Within r2SCAN+rVV10 shifted to the HSE06 gap, Mg(H2PO4)2·2H2O in P21/c is found to have a photon energy at which the direct absorption coefficient reaches 1 μm⁻¹ of 8.53 eV, a computed excess of the optical onset over the energy gap of 0.87 eV, a photon energy at which the direct absorption coefficient reaches 10 μm⁻¹ of 9.29 eV, a direct absorption coefficient at 589 nm of 0.00 per μm and a η_max of an ideal 0.5 μm thick solar cell (direct transitions only) of 0.0 %.
Within r2SCAN+rVV10 shifted to the HSE06 gap, monoclinic Cm2SBr4 in C2/c is found to have a photon energy at which the direct absorption coefficient reaches 1 μm⁻¹ of 4.13 eV, a computed excess of the optical onset over the energy gap of 0.05 eV, a photon energy at which the direct absorption coefficient reaches 10 μm⁻¹ of 4.29 eV, a direct absorption coefficient at 589 nm of 0.00 per μm and a η_max of an ideal 0.5 μm thick solar cell (direct transitions only) of 0.0 %.
Within r2SCAN shifted to the HSE06 gap, tetragonal Tl2CdCl2F2 in I4/mmm is found to have a photon energy at which the direct absorption coefficient reaches 1 μm⁻¹ of 4.46 eV, a computed excess of the optical onset over the energy gap of 0.72 eV, a photon energy at which the direct absorption coefficient reaches 10 μm⁻¹ of 4.62 eV, a direct absorption coefficient at 589 nm of 0.00 per μm and a η_max of an ideal 0.5 μm thick solar cell (direct transitions only) of 0.0 %.
BaPbP2O7 in Pnma was studied in r2SCAN shifted to the HSE06 gap, where its photon energy at which the direct absorption coefficient reaches 1 μm⁻¹ equals 6.36 eV, its computed excess of the optical onset over the energy gap equals 0.34 eV, its photon energy at which the direct absorption coefficient reaches 10 μm⁻¹ equals 6.51 eV, its direct absorption coefficient at 589 nm equals 0.00 per μm and its η_max of an ideal 0.5 μm thick solar cell (direct transitions only) equals 0.0 %.
Within r2SCAN shifted to the HSE06 gap with spin–orbit coupling, rhombohedral NaIF6 in R-3 is found to have a photon energy at which the direct absorption coefficient reaches 1 μm⁻¹ of 5.04 eV, a computed excess of the optical onset over the energy gap of 0.04 eV, a photon energy at which the direct absorption coefficient reaches 10 μm⁻¹ of 5.04 eV, a direct absorption coefficient at 589 nm of 0.00 per μm and a η_max of an ideal 0.5 μm thick solar cell (direct transitions only) of 0.0 %.
Within r2SCAN+U shifted to the HSE06 gap, Tl2PbNiF6 in Pmmn is found to have a photon energy at which the direct absorption coefficient reaches 1 μm⁻¹ of 4.83 eV, a computed excess of the optical onset over the energy gap of 0.17 eV, a photon energy at which the direct absorption coefficient reaches 10 μm⁻¹ of 5.40 eV, a direct absorption coefficient at 589 nm of 0.00 per μm and a η_max of an ideal 0.5 μm thick solar cell (direct transitions only) of 0.0 %.
orthorhombic SbF3 in Ama2 was studied in r2SCAN+rVV10 shifted to the HSE06 gap, where its photon energy at which the direct absorption coefficient reaches 1 μm⁻¹ equals 6.35 eV, its computed excess of the optical onset over the energy gap equals 0.50 eV, its photon energy at which the direct absorption coefficient reaches 10 μm⁻¹ equals 6.36 eV, its direct absorption coefficient at 589 nm equals 0.00 per μm and its η_max of an ideal 0.5 μm thick solar cell (direct transitions only) equals 0.0 %.
Within r2SCAN+rVV10 shifted to the HSE06 gap, mascagnite ((NH4)2SO4) is found to have a photon energy at which the direct absorption coefficient reaches 1 μm⁻¹ of 8.54 eV, a computed excess of the optical onset over the energy gap of 1.39 eV, a photon energy at which the direct absorption coefficient reaches 10 μm⁻¹ of 9.20 eV, a direct absorption coefficient at 589 nm of 0.00 per μm and a η_max of an ideal 0.5 μm thick solar cell (direct transitions only) of 0.0 %.
Within r2SCAN+rVV10 shifted to the HSE06 gap, monoclinic C6H14Cl2CuN6O4 in P2_1/c is found to have a photon energy at which the direct absorption coefficient reaches 1 μm⁻¹ of 4.13 eV, a computed excess of the optical onset over the energy gap of 0.61 eV, a photon energy at which the direct absorption coefficient reaches 10 μm⁻¹ of 4.89 eV, a direct absorption coefficient at 589 nm of 0.00 per μm and a η_max of an ideal 0.5 μm thick solar cell (direct transitions only) of 0.0 %.
Within r2SCAN shifted to the HSE06 gap, Ba3ThZr2O9 in P-3m1 is found to have a photon energy at which the direct absorption coefficient reaches 1 μm⁻¹ of 5.44 eV, a computed excess of the optical onset over the energy gap of 0.43 eV, a photon energy at which the direct absorption coefficient reaches 10 μm⁻¹ of 6.18 eV, a direct absorption coefficient at 589 nm of 0.00 per μm and a η_max of an ideal 0.5 μm thick solar cell (direct transitions only) of 0.0 %.
stillwellite-type PbBPO5 was studied in r2SCAN shifted to the HSE06 gap, where its photon energy at which the direct absorption coefficient reaches 1 μm⁻¹ equals 6.19 eV, its computed excess of the optical onset over the energy gap equals 0.13 eV, its photon energy at which the direct absorption coefficient reaches 10 μm⁻¹ equals 6.45 eV, its direct absorption coefficient at 589 nm equals 0.00 per μm and its η_max of an ideal 0.5 μm thick solar cell (direct transitions only) equals 0.0 %.
Within r2SCAN shifted to the HSE06 gap, orthorhombic ordered Rb0.5Li0.5YO2 in Cmcm is found to have a photon energy at which the direct absorption coefficient reaches 1 μm⁻¹ of 5.69 eV, a computed excess of the optical onset over the energy gap of 0.53 eV, a photon energy at which the direct absorption coefficient reaches 10 μm⁻¹ of 6.10 eV, a direct absorption coefficient at 589 nm of 0.00 per μm and a η_max of an ideal 0.5 μm thick solar cell (direct transitions only) of 0.0 %.
monoclinic K3Dy2BiTe6 in C2/m was studied in r2SCAN+rVV10 shifted to the HSE06 gap (remark: 4f levels left out), where its photon energy at which the direct absorption coefficient reaches 1 μm⁻¹ equals 2.95 eV, its computed excess of the optical onset over the energy gap equals 0.27 eV, its photon energy at which the direct absorption coefficient reaches 10 μm⁻¹ equals 2.97 eV, its direct absorption coefficient at 589 nm equals 0.00 per μm and its η_max of an ideal 0.5 μm thick solar cell (direct transitions only) equals 4.7 %.
orthorhombic FrMgAlF6 in Imma was studied in r2SCAN shifted to the HSE06 gap, where its photon energy at which the direct absorption coefficient reaches 1 μm⁻¹ equals 9.16 eV, its computed excess of the optical onset over the energy gap equals 0.13 eV, its photon energy at which the direct absorption coefficient reaches 10 μm⁻¹ equals 10.14 eV, its direct absorption coefficient at 589 nm equals 0.00 per μm and its η_max of an ideal 0.5 μm thick solar cell (direct transitions only) equals 0.0 %.
triclinic Ca(VO)2(PO4)2·4H2O in P1 was studied in r2SCAN+U shifted to the HSE06 gap, where its photon energy at which the direct absorption coefficient reaches 1 μm⁻¹ equals 3.99 eV, its computed excess of the optical onset over the energy gap equals 0.22 eV, its photon energy at which the direct absorption coefficient reaches 10 μm⁻¹ equals 6.54 eV, its direct absorption coefficient at 589 nm equals 0.00 per μm and its η_max of an ideal 0.5 μm thick solar cell (direct transitions only) equals 0.0 %.
monoclinic Tl2InPuCl8 in P2/m was studied in r2SCAN+rVV10 shifted to the HSE06 gap, where its photon energy at which the direct absorption coefficient reaches 1 μm⁻¹ equals 4.61 eV, its computed excess of the optical onset over the energy gap equals 1.50 eV, its photon energy at which the direct absorption coefficient reaches 10 μm⁻¹ equals 5.68 eV, its direct absorption coefficient at 589 nm equals 0.00 per μm and its η_max of an ideal 0.5 μm thick solar cell (direct transitions only) equals 0.1 %.